First-principles data

| Compound | System | Method | Remark | Result |
|---|---|---|---|---|
| gaseous SiF3(hfac)⁺ | doublet, rearranged, cation of: trifluoro(hexafluoroacetylacetonato)silane | ωB97X-D3(BJ) | - | minimum Si-F distance 1.547 Å; minimum Si-O distance 1.735 Å |
| gaseous SiF3(hfac) | name: trifluoro(hexafluoroacetylacetonato)silane | ωB97X-D3(BJ) | - | shortest center-to-ligand Si-F distance 1.569 Å; maximum Si–F distance (central atom to ligand) 1.579 Å; shortest center-to-ligand Si-O distance 1.645 Å; maximum Si–O distance (central atom to ligand) 2.477 Å; smallest F–Si–F bond angle 104 deg; max. bond angle F-Si-F 116 deg |
| gaseous SiF4(NHMe2)⁺ | doublet, in loosely held pieces, cation of: (dimethylamine)tetrafluorosilicon | ωB97X-D3(BJ) | - | minimum Si-F distance 1.558 Å; Si–N interatomic distance 4.499 Å |
| gaseous SiF3(NHtBu)⁻ | doublet, anion of: (tert-butylamino)trifluorosilane | ωB97X-D3(BJ) | the ion is at best metastable | shortest center-to-ligand Si-F distance 1.655 Å; maximum Si–F distance (central atom to ligand) 1.708 Å; Si–N interatomic distance 1.752 Å; smallest F–Si–F bond angle 93 deg; max. bond angle F-Si-F 168 deg; minimum bond angle θ(F–Si–N) 92 deg |
| gaseous SiF4(PMe3) | name: tetrafluoro(trimethylphosphine)silicon | ωB97X-D3(BJ) | - | shortest center-to-ligand Si-F distance 1.613 Å; maximum Si–F distance (central atom to ligand) 1.618 Å; Si–P interatomic distance 2.418 Å; smallest F–Si–F bond angle 96 deg; max. bond angle F-Si-F 119 deg; minimum bond angle θ(F–Si–P) 84 deg |
| gaseous SiF3(Me-amd)⁺ | doublet, cation of: (N,N'-dimethylacetamidinato)trifluorosilane | ωB97X-D3(BJ) | - | shortest center-to-ligand Si-F distance 1.575 Å; maximum Si–F distance (central atom to ligand) 1.585 Å; shortest center-to-ligand Si-N distance 1.878 Å; maximum Si–N distance (central atom to ligand) 2.089 Å; smallest F–Si–F bond angle 103 deg; max. bond angle F-Si-F 118 deg |
| gaseous SiF3(OtBu)⁻ | doublet, in loosely held pieces, anion of: (tert-butoxy)trifluorosilane | ωB97X-D3(BJ) | - | minimum Si-F distance 1.625 Å; Si–O interatomic distance 1.537 Å |
| gaseous SiF4(py)⁺ | doublet, in loosely held pieces, cation of: tetrafluoro(pyridine)silicon | ωB97X-D3(BJ) | - | minimum Si-F distance 1.557 Å; Si–N interatomic distance 3.607 Å |
| gaseous SiF3(NH3)⁻ | singlet, in loosely held pieces, anion of: amminetrifluorosilicon | ωB97X-D3(BJ) | - | minimum Si-F distance 1.680 Å; Si–N interatomic distance 3.738 Å |
| gaseous SiF4(thf) | name: tetrafluoro(tetrahydrofuran)silicon | ωB97X-D3(BJ) | - | shortest center-to-ligand Si-F distance 1.583 Å; maximum Si–F distance (central atom to ligand) 1.596 Å; Si–O interatomic distance 2.236 Å; smallest F–Si–F bond angle 100 deg; max. bond angle F-Si-F 118 deg; minimum bond angle θ(F–Si–O) 79 deg |